Computed values

Q: What does PET-OMat-S (machine-learned potential) give for TaNbP2 [P-6m2] (remark: without LO-TO splitting)?
A: The highest Γ-point phonon frequency is 407 cm^-1.

Q: What does r²SCAN give for InCuGa2O4 [No. 187] (remark: without LO-TO splitting)?
A: The highest Γ-point phonon frequency is 730 cm^-1.

Task: estimate the GGA-PBEsol result for Ni7Si4 [No. 187] (+3% biaxial strain in the (0001) plane).
Answer: DOS within ~0.4 eV of E_F 0.517 states/eV per atom, energy difference ΔE with respect to the unstrained lattice 28.10 meV/atom and average in-plane normal stress (+ tensile, − compressive) 12.98 GPa

Task: estimate the GGA-PBEsol result for Co6Cu [No. 166].
Answer: DOS within ~0.2 eV of E_F 0.966 states/eV per atom, near-E_F spin polarization -67.34 % and max. atomic spin moment m_s 1.655 μ_B